SnO, sheet, +4% uniaxial strain along a shortest lattice vector, other dimensions held by PBEsol → strain-induced change in total energy 5.682 meV atom⁻¹, σ<sub>2D</sub> (uniaxial, tensile positive) 1.388 N/m
cubic strontium titanate, under biaxial strain of +2% in the (110) plane by rigid-ion Morse (force field) → strain-induced change in total energy 10.19 meV atom⁻¹, average in-plane stress (σ<sub>xx</sub> + σ<sub>yy</sub>)/2 (tensile > 0) 6.556 GPa
Sb6SeTe8 (Cm), +3.6% shear strain between [010] and [001] by PBE+D3(BJ) → strain-induced change in total energy 5.317 meV atom⁻¹, shear stress σ<sub>s</sub> 1.490 GPa
orthorhombic intermetallic Fe<sub>3</sub>Pt<sub>3</sub>Pd<sub>2</sub>Ni<sub>4</sub> (Pmm2, #25), +3.38% shear deformation between [010] and [100] by EAM (force field) → strain-induced change in total energy 3.374 meV atom⁻¹, shear stress σ<sub>s</sub> 2.551 GPa
FeSi-type RuGe, under uniaxial strain of -2% in the [110] direction by PET-MAD-S 1.6 (machine-learned potential) → strain-induced change in total energy 2.962 meV atom⁻¹, uniaxial stress σ (positive in tension) -3.510 GPa
rhombohedral Cs<sub>6</sub>OBr<sub>4</sub> (R-3c, #167), ε<sub>biax</sub> = -2.25% in the (10-10) plane, all other strains zero by PET-OMAD-S (machine-learned potential) → strain-induced change in total energy 4.121 meV atom⁻¹, average in-plane stress (σ<sub>xx</sub> + σ<sub>yy</sub>)/2 (tensile > 0) -0.745 GPa
rhombohedral Li<sub>2</sub>TaNbO<sub>6</sub> (lithium tantalum niobium oxide) (R3, #146), under uniaxial strain of +4.5% in the [1-100] direction by PET-OMAD-S+D3(BJ) (machine-learned potential) → strain-induced change in total energy 11.29 meV atom⁻¹, uniaxial stress σ (positive in tension) 7.533 GPa
rhombohedral ZrNbC<sub>2</sub> (zirconium niobium carbide) (R-3m, #166), under uniaxial strain of -0.75% in the [0001] direction by PET-MAD-S 1.6 (machine-learned potential) → strain-induced change in total energy 0.827 meV atom⁻¹, uniaxial stress σ (positive in tension) -2.843 GPa
rhombohedral Ti<sub>2</sub>RuFeO<sub>6</sub> (titanium ruthenium iron oxide) (R3, #146), under uniaxial strain of -0.75% in the [11-20] direction by PBEsol → strain-induced change in total energy 0.170 meV atom⁻¹, uniaxial stress σ (positive in tension) -0.796 GPa
orthorhombic Cd<sub>4</sub>Se<sub>2</sub>STe (Pmm2, #25), +3% axial strain along [100] at fixed cross-section by PET-OMAD-S (machine-learned potential) → strain-induced change in total energy 5.978 meV atom⁻¹, uniaxial stress σ (positive in tension) 2.177 GPa
rhombohedral Cd<sub>4</sub>S<sub>2</sub>SeTe (R3m, #160), under biaxial strain of +1% in the (0001) plane by PET-OMat-S (machine-learned potential) → strain-induced change in total energy 1.374 meV atom⁻¹, average in-plane stress (σ<sub>xx</sub> + σ<sub>yy</sub>)/2 (tensile > 0) 0.752 GPa
Zn4S3O (P3m1), +1% biaxial strain in the (0001) plane by MACE-MPA-0 (machine-learned potential) → strain-induced change in total energy 1.551 meV atom⁻¹, average in-plane stress (σ<sub>xx</sub> + σ<sub>yy</sub>)/2 (tensile > 0) 1.337 GPa